First-principles data

[r2SCAN] Mg4Ga5 [C2/m] (remark: metallic, and in good metals electrons carry most of the heat): bulk over shear modulus = 2.36, longitudinal sound speed = 4.41 km/s, transverse sound speed = 2.29 km/s, mean sound speed = 2.57 km/s, Debye temperature = 286 K, minimum lattice thermal conductivity = 0.70 W/(m K)
[r²SCAN+rVV10] SbAsS3 [Pnma]: gap slope with pressure = -159 meV/GPa, theoretical gap slope with log volume = 3.55 eV, theoretical least direct gap slope with log volume = 2.70 eV, hydrostatic bulk modulus = 22.4 GPa
[r²SCAN+rVV10] TaNiSe5 [Cmcm]: unscreened plasma energy of free electrons = 3.05 eV, least unscreened plasma energy over polarisations = 0.76 eV, lowest plasmon = 20.58 eV, sunlight absorbed by an opaque piece = 52 %, daylight through a 10 nm film = 37 %, width of hyperbolic range = 0.66 eV
[r2SCAN] Ba2Pd6ZnSi [R-3m] (remark: metallic, and in good metals electrons carry most of the heat): bulk over shear modulus = 3.47, longitudinal sound speed = 3.93 km/s, transverse sound speed = 1.79 km/s, mean sound speed = 2.02 km/s, Debye temperature = 218 K, minimum lattice thermal conductivity = 0.55 W/(m K)
[r2SCAN] BaBeS2 [Ama2]: energy above hull = 80 meV/atom, cohesive energy = 4.68 eV/atom, density = 3.57 g/cm³
[r2SCAN] Th4AmO10 [I4/mmm]: formation energy = -3.95 eV/atom
[r2SCAN] RhCu3Al4 [P4/mmm]: reflectance (450 nm) = 61 %, reflectance (550 nm) = 65 %, reflectance (633 nm) = 66 %, reflectance (650 nm) = 66 %
[r2SCAN] MnIr3 [P63/mmc]: net magnetic moment = 0.00 μB/atom
[r²SCAN+rVV10] LiAg2SbSe4 [I-4]: distance to the next valence band = 0.06 eV
[r2SCAN] MgAg3Zn3 [P63/m]: permittivity at 633 nm (ε1) = -17, permittivity at 633 nm (ε2) = 9.1
[r²SCAN shifted to the HSE06 gap] Ti2CoRhBi2 [Pm]: refractive index at long wavelengths = 4.42, electronic permittivity = 19.6, refractive index at 589 nm = 6.89, birefringence at long wavelengths = 0.032, birefringence at 589 nm = 0.468, onset of direct absorption at 1 per μm = 1.54 eV
[r²SCAN+U] GaZrMoO6 [P42nm]: electron mass (in the ab plane) = 7.0 m_e, electron mass (along c) = 18 m_e
[r2SCAN] FeNi4Pt [C2/m]: site moments (Fe) = 3.20 μB, site moments (Pt) = 0.38 μB
[r²SCAN shifted to the HSE06 gap] InGaHfF6 [C2]: refractive index at 589 nm (along b) = 1.70, refractive index at 589 nm (at 38° from c) = 1.72, refractive index at 589 nm (at 40° from a) = 1.75
[r2SCAN] La4Pd5Pt2 [P2/m]: shear modulus = 26.2 GPa, Young's modulus = 72.2 GPa, Poisson ratio = 0.38, density = 9.90 g/cm³, hydrostatic bulk modulus = 96.6 GPa, universal anisotropy index = 0.13
[r²SCAN+rVV10 shifted to the HSE06 gap] C12H14N8S2 [C2/c]: onset of direct absorption at 1 per μm = 4.76 eV, theoretical onset above band gap = 0.02 eV, onset of direct absorption at 10 per μm = 4.96 eV, direct absorption at 589 nm = 0.00 per μm, efficiency of an ideal solar cell 0.5 μm thick by direct absorption = 0.0 %